Within r2SCAN on HSE06 geometries, a defect pair of a vacancy on the N sublattice and a C-on-N substitution in cubic boron nitride (charge -1, spin 1/2, about Cs symmetry, nucleus: C with 4 B at 1.56 to 1.59 Å, part of the defect, 3.86 Å from the atom with the most spin) (remark: in a test radical the isotropic part was over 25% off the all-electron value) is found to have an A$_{iso}$(¹³C) of -3.88 MHz and a dipolar ¹³C hyperfine coupling constant T (A∥ = a$_{iso}$ + 2T) of 0.71 MHz. The band of the Si-H stretch of SiH bonded to Ge and two Si (one mode per cell) at the reacting site before the step Br* + H* → HBr(g) (at two bonded surface atoms (Ge-Br and Ge-H)) on otherwise H-terminated Si(110) (supercell cross-section 1.3 nm²) was studied in rev-vdW-DF2, where its harmonic vibrational frequency equals 2085 cm^-1. Within ωB97M-V/SMD//B3LYP-D4, the first intermediate in the aqueous cleavage of the Si-O bond of Si(OH)3-OGe(OH)3 (a cluster model of SiGe's oxide) by H3PO4 with H3O⁺ (3 further explicit waters, etchant at 1 mol/L, its parts already together, associative path; at this point: adduct) is found to have a WBI(Si–O_leaving) of 0.68, an IAO partial charge of the central Si of 1.87 e and an IAO partial charge of the leaving oxygen atom of -0.97 e. Within HSE06 hybrid DFT, a defect pair of a Zn-on-Sn substitution and a Ta-on-Sn substitution in rutile stannic oxide (ground-state structure at each charge state q) (remark: the supercell may bias an open shell's anisotropy; not checked against measurements) is found to have a lowest principal value of the defect elastic dipole, q = +1, Fermi energy at the valence-band maximum (expansion positive) of -0.2 eV, an elastic dipole tensor, middle principal component, q = +1, E$_{F}$ at VBM, positive if the defect expands the lattice of 0.5 eV and a most positive principal value of the elastic dipole tensor for charge state +1, Fermi level pinned at the VBM (positive for an expansive defect) of 3.5 eV. atomic O on O-precovered Mo(321) (7.8 O/nm²) (cell cross-section 1.67 nm^2) was studied in rev-vdW-DF2 (remark: this method missed its lab check on clean surfaces; the layer rearranges into a higher form than its reference, and a lower one may exist), where its E$_{f}$ (vs. H$_{2}$O(g), H$_{2}$(g)) equals -1.47 eV. Ca on Ti's site in tetragonal PbTiO3 (space group P4mm) (with the pure elements as reservoirs) was studied in r2SCAN with HSE06 band edges (remark: not converged with the cell's size; not checked against measurements), where its defect formation energy E^f for a mid-gap Fermi level equals 2.54 eV and its most stable charge state with the Fermi level at midgap equals -2 e. A Ga atom (bonded to 4 O and 1 H; to 4 O without the defect; 1.69 Å from the defect) at interstitial H (charge -1; as H on metal; nearest metals Zn at 1.6 Å, Ga at 1.7 Å, Ga at 3.2 Å, Ga at 3.5 Å and Zn at 3.6 Å) in amorphous indium gallium zinc oxide with an atomic ratio of In:Ga:Zn = 2:3:1 was studied in LAK on r2SCAN geometries (remark: such values missed their lab check; a learned potential made the glass; usually not the lowest form at this charge), where its quadrupole interaction constant C_Q of the ⁷¹Ga nucleus equals 16.9 MHz. Within transition-state theory on HSE06-D3(BJ)//r2SCAN+rVV10 with a ωB97M-V cluster correction, the reaction O-H* + Al(iBu)3 → O-Al(iBu)2* + isobutane (first ligand exchange) on hydroxylated α-cristobalite SiO$_{2}$(101) (single silanols, 4.9 OH/nm²) (slab area 1.63 nm² per cell) (remark: r2SCAN+rVV10 missed its lab check on barriers) is found to have a log10 k for the surface reaction of the adsorbed reactant (k in s⁻¹, 100 °C) of 5.6, a log10 k for the surface reaction of the adsorbed reactant (k in s⁻¹, 200 °C) of 7.1, a log10 k for the surface reaction of the adsorbed reactant (k in s⁻¹, 300 °C) of 8.1 and a log10 k for the surface reaction of the adsorbed reactant (k in s⁻¹, 400 °C) of 8.8. A defect pair of H in an interstitial position and a Ti-on-Si substitution in 4H-carborundum (4H polytype, charge +1, on the Si site with 4 C at 1.88 to 1.89 Å, atom: Ti with 1 H at 1.88 Å, 4 C at 1.96 to 2.15 Å and 3 Si at 2.56 to 2.57 Å, part of the defect) was studied in r2SCAN meta-GGA, where its ground-state partial charge on titanium from Bader analysis equals 1.68 e. Ni(CH2CHCH2)Cp adsorbed on Si-terminated NiSi2(111) precovered with 5.2 CH2CHCH2 per nm² (cell cross-section 1.15 nm^2) was studied in rev-vdW-DF2 (remark: this method missed its lab check on clean surfaces; the search may have missed a lower arrangement of the layer; it binds differently on the clean surface), where its change in E$_{ads}$ with respect to the pristine surface (positive = less strongly bound) equals 1.15 eV. the reaction CH3OH* → CH3O* + H* on Ru(0001) precovered with 0.6 cymene per nm² (1.59 nm² cell, cymene: p-cymene) was studied in optB88-vdW//rev-vdW-DF2 (remark: the same calculation in rev-vdW-DF2 missed its lab check on clean surfaces' barriers), where its barrier height from the adsorbed reactant to the transition state equals 0.71 eV and its reverse reaction barrier with respect to separately adsorbed products equals 1.29 eV. Y on Al's site next to interstitial O in α-Al2O3 (space group R-3c) (charge +1, spin 1/2, about C1 symmetry, nucleus: O with 1 O at 1.32 Å, 1 Al at 1.79 Å and 1 Y at 2.45 Å, part of the defect and with the most spin) was studied in HSE06 hybrid DFT, where its isotropic ¹⁷O hyperfine constant A$_{iso}$ equals -39.4 MHz, its electron–nuclear dipolar coupling constant T for ¹⁷O (A∥ = A$_{iso}$ + 2T) equals -93.1 MHz, its nuclear quadrupole coupling constant of ¹⁷O equals 15.1 MHz, its quadrupolar asymmetry parameter η$_{Q}$ equals 0.82, its Voronoi spin population of the atom equals 0.504 electrons and its s-orbital spin population in the atom's PAW sphere equals 0.008 electrons. The band of the antisymmetric N-C stretch of CH3 bonded to N (one mode per cell) at the reacting site after the step SiMe3(NMe2) → SiMe3* + NMe2* on InP(110) (bare) (supercell cross-section 1.5 nm²) was studied in rev-vdW-DF2 (remark: the product may have lower forms), where its average bond length for the stretching mode equals 1.449 Å. Within rev-vdW-DF2, the reaction Ti(CH3)2Cp2* → Ti(CH3)Cp2* + CH3* on Si-terminated C54-TiSi2(111) precovered with 17.6 Ti per nm² (cell cross-section 1.82 nm^2) (remark: this method missed its lab check on clean surfaces' barriers; the program warned about an electronic state; a lower path, on which other bonds change too, may exist; only an estimate, as no saddle converged; it binds differently on the clean surface) is found to have a change in transition-state energy from the clean surface, with both energies relative to the gas of -1.83 eV. Within r2SCAN+rVV10//rev-vdW-DF2, the reaction Si3H8* → SiH3SiHSiH3* + H* on Si-terminated TaSi2(10-12) precovered with 7.9 CH3 per nm² (1.53 nm² cell) (remark: the same calculation in rev-vdW-DF2 missed its lab check on clean surfaces' barriers; the surface itself rearranges; the layer rearranges into a lower form than its reference; an adsorbed state may be short-lived; it may split as it lands; the layer has a lower arrangement that the search missed; the saddle has no imaginary mode on a rigid slab; counts from the reactant's rearranged layer; the top may be too high, as its layer is in a higher form than the reactant's; the saddle is mainly another motion than the bond's breaking; further bonds break past the saddle) is found to have a barrier height from the adsorbed reactant to the transition state of 1.60 eV. lateral Ta diffusion within the coincidence-lattice interface of Ir(111) on Ti-terminated TiN(111) (16:13 supercell match, relative rotation 13.9°, with the strain (0.8% and 0.8%) applied to TiN) was studied in RPBE (remark: the same calculation in r2SCAN missed its lab check; an idealized interface; metastable, as the host can rebuild around the defect), where its ΔE(Ta_Ir–V_Ir) vs. the lowest-energy Ta configuration there equals 0.90 eV. neutral Si–O bond hydrolysis in Si(OSiH$_{3}$)(OH)$_{2}$–OSiH$_{3}$ (SiO$_{2}$ cluster model) in water (2 additional explicit water molecules, pure water, associative mechanism) was studied in LC-ωPBE-D3(BJ)/SMD//B3LYP-D4 (remark: this method missed its lab check; in ωB97M-V/SMD it lies below a neighboring minimum, so is no barrier from that side), where its ΔG(separated reactants → TS2) at 25 °C (H transfer) equals 87.4 kJ mol⁻¹ and its G$_{rel}$ of TS3 (breaking Si···O bond, 2 H transfers, zero at separated reactants, 25 °C) equals 89.6 kJ mol⁻¹. an extra Y atom in organosilicate glass (SiCOH) with one methyl group to each Si (charge +2, mean over cells' lowest sites) was studied in r2SCAN meta-GGA (remark: this method missed its lab check; the glass is a bond-switching model), where its nearest-neighbor distance of Y equals 2.32 Å. N on O's site in bixbyite In2O3 (space group Ia-3) (charge +2, spin 1/2, about C1 symmetry, nucleus: In with 5 O at 2.11 to 2.23 Å and 1 N at 2.32 Å, 2.32 Å from the atom with the most spin) was studied in DD-PBE0 on HSE06 geometries (remark: the isotropic part lacks core polarization), where its A$_{iso}$(¹¹⁵In) equals -97.8 MHz and its ¹¹⁵In anisotropic HF coupling A$_{aniso}$ (A∥ = A$_{iso}$ + 2A_aniso) equals 2.67 MHz. Within r2SCAN meta-GGA, a Si dangling bond (backed by three Si, a centre of the Pb family) near the interface of SiO$_{2}$/Si$_{0.75}$Ge$_{0.25}$(110) interface with the Si$_{0.75}$Ge$_{0.25}$ strained to Si (0.7 Å into the Si0.75Ge0.25 from interface 2, total charge 0, reaction: Si-H → H in one of that atom's back bonds) (remark: one path at one site in one model; the end is hardly a minimum; only H's modes are counted, with one too many at the saddle; the same calculation in HSE06 missed its lab check) is found to have a change in forward barrier height due to zero-point energy, for hydrogen of -0.018 eV, a change in forward barrier height due to zero-point energy, deuterated of -0.013 eV, a zero-point contribution to the barrier of the back reaction with hydrogen of 0.002 eV, a zero-point vibrational energy correction to the reverse activation barrier, deuterium isotope of 0.001 eV, a zero-point energy of the products minus that of the reactants, with hydrogen of -0.020 eV and a ZPE(final state) − ZPE(initial state), D isotope of -0.014 eV. Within DD-RSH-CAM, a Fe-on-Al substitution in Al$_{2}$SbAs (space group P$\bar{4}$m2) (ordered alloy) (remark: this charge state isn't settled) is found to have a r$_{min}$(Fe–As), charge state q = +1 of 2.51 Å, a Fe displacement from the ideal lattice site, charge state +1 of 0.17 Å, a r$_{min}$(Fe–As), charge state q = 0 of 2.52 Å, a Fe displacement from the ideal lattice site, charge state 0 of 0.10 Å, a r$_{min}$(Fe–As), charge state q = -1 of 2.54 Å and a Fe displacement from the ideal lattice site, charge state -1 of 0.12 Å. Within PBEsol with a finer k-mesh on r2SCAN+rVV10 geometries, an orthorhombic (Pca2_1) Hf$_{0.5}$Zr$_{0.5}$O$_{2}$(001) ferroelectric capacitor with Ta-terminated TaN(111) electrodes at zero bias (8 cation planes thick, ordered alloy, rock-salt TaN strained to fit the film, abrupt single-domain model, polarization counted from cubic fluorite, with 1 O removed for each outermost cation at its top interface, polarized away from the top interface) (remark: the same calculation in HSE06 missed its lab check) is found to have a φ$_{Bn}$ at the interface where P points from the electrode into the film of 1.26 eV, an n-type SBH (polarization into the interface) of 1.59 eV, a Φ$_{p}$ (P pointing away from the interface) of 2.79 eV and a hole SBH at the interface on the head side of the polarization vector of 2.47 eV. Within r2SCAN on HSE06 geometries, a defect pair of a Sc-on-Hf substitution and a S-on-O substitution in monoclinic hafnium dioxide (charge 0, spin 1/2, on the O site with 3 Hf at a mean 2.08 Å, about C1 symmetry, nucleus: Sc with 6 O at 2.06 to 2.39 Å and 1 S at 2.41 Å, part of the defect, 2.41 Å from the atom with the most spin) (remark: transition-metal guests' couplings missed their lab check; this charge is never the stable one) is found to have an a$_{iso}$(⁴⁵Sc) of 13.9 MHz and a b(⁴⁵Sc) (where A$_{∥}$ = a + 2b) of 4.97 MHz. Within RPBE ΔSCF on r2SCAN+rVV10 geometries, a Cl atom (bonded to Nb, and to Rh of the surface; one of 2 alike) of intact adsorbed NbCl5 on bare Rh(111) slab (1.01 nm⁻² coverage) (remark: not checked against measurements; at best metastable, as a reacted form is lower) is found to have a ΔE$_{B}$(Cl 2p3/2) + Φ(adsorbate-free surface), relative to the average over 5 Cl bonded to Nb in gaseous NbCl$_{5}$ of -2.16 eV. Within r2SCAN+rVV10, cation-codoped polar orthorhombic HfO$_{2}$ containing Sr (6.25% of cation sites) and Ta (12.5% of cation sites) (σ = 0, Hf$_{26}$Ta$_{4}$Sr$_{2}$O$_{64}$ SQS (one configuration), monodomain, direction 1 = longest axis, direction 3 = +P defined from the fluorite structure) is found to have a clamped-ion piezoelectric constant e33 of 0.59 C/m2, an e33 − e33^(0), with e33^(0) the clamped-ion term of -1.77 C/m2 and a clamped-ion elastic modulus C33 of 452 GPa. A defect pair of a Si-on-Ga substitution and a Fe-on-Ga substitution in β-gallia (space group C2/m) (charge +1, spin 5/2, on the Ga site with 4 O at a mean 1.84 Å and the Ga site with 6 O at a mean 2.00 Å, about Cs symmetry, nucleus: Ga with 4 O at 1.83 to 1.87 Å, 3.34 Å from the atom with the most spin, mean of 2 alike) was studied in HSE06 hybrid DFT (remark: the isotropic part lacks core polarization), where its isotropic hf interaction constant a of ⁶⁹Ga equals 3.89 MHz and its axial hyperfine coupling constant b of ⁶⁹Ga (with A∥ = a + 2b) equals 0.74 MHz. the aqueous cleavage of the Ti-O bond of Ti(OH)3-OTi(OH)3 (a cluster model of TiO2) by OH⁻ (no further explicit waters, etchant at 1 mol/L, hydrolysis) was studied in PBE0-D3(BJ)/SMD//B3LYP-D4 (remark: this method missed its lab check; the change with temperature is unreliable; the metal has fewer neighbors than in many solids, so may react far more easily than its film; the metal may hold too few waters; with so few waters the barrier may be far off; ωB97M-V's barriers on metals are below measured ones; forms with a further bridge, which can be much lower, were left out), where its log10 of the Eyring rate constant per bond (s⁻¹) at 80 °C and 1 M etchant equals 7.2. Within CCSD(T)//ωB97X-D3(BJ), the gas-phase dissociative ionization e⁻ + AlCl₃(thf) → AlCl₃⁺ + THF + 2 e⁻ (thf: tetrahydrofuran) (remark: not checked against measurements) is found to have a thermochemical threshold at 0 K of 13.16 eV. One HF molecule in non-crystalline GeO$_{2}$ (at one cell's bottleneck, in a ring of 9 Ge and 9 O atoms, centred 2.08 Å from the nearest atom of the undisturbed glass, closest contact H to O 2.19 Å) was studied in PBE0-D3(BJ) on r2SCAN+rVV10 geometries (remark: not checked against measurements; a learned potential made the glass), where its percolation barrier for permeation through the glass, measured from the free gas equals -0.03 eV and its diffusion activation energy E$_{D}$ (maximum along the most favourable pathway through the glass, measured from the most stable site) equals 0.58 eV. Within HSE06 hybrid DFT, a defect pair of N on a lattice site and C on a lattice site in germanium-I (at the measured lattice, charge 0, spin 1/2, about C3v symmetry, nucleus: Ge with 4 Ge at 2.44 to 2.50 Å, 3.88 Å from the atom with the most spin, mean of 6 alike) (remark: the isotropic part lacks core polarization) is found to have a ⁷³Ge Fermi contact hyperfine interaction of -3.63 MHz and a uniaxial part (A∥ − A$_{iso}$)/2 of the Ge-73 hyperfine tensor of -0.47 MHz. Within LDA on r2SCAN+rVV10 geometries, W(Hf) substitutional point defect at the 180° domain wall with (100) wall plane in FE orthorhombic Pca2_1 HfO$_{2}$ (tetragonal mode preserved across the wall, polar layers in registry, charge state +2, defect at (0, 0, 0) in the nonpolar parent cell, one defect per 51 Å² of wall) (remark: not checked against measurements; uncorrected for its images' field, which can attract the wall) is found to have an absolute energy difference between the two domains of 0.007 eV. Within r2SCAN meta-GGA, O vacancy decorated with 2 H atoms near the amorphous La$_{2}$O$_{3}$/amorphous SiO$_{2}$ interface (d$_{int}$ = 1.6 Å (in a-SiO$_{2}$, from interface #1)) (remark: one site in one model; the passivant doesn't stay bonded at the defect; the defect moves or rebonds away from this site; its depth differs with its charge; this method missed its lab check) is found to have an O–H interatomic distance, q = +4 of 0.987 Å, a harmonic O-H stretch wavenumber, charge state +4 of 3273 cm^-1, an anharmonic O–H stretching frequency, charge state +4 of 2972 cm^-1, a harmonic O-D stretching-mode wavenumber in the +4 charge state of 2383 cm^-1 and an anharmonic O-D LVM wavenumber, q = +4 of 2224 cm^-1.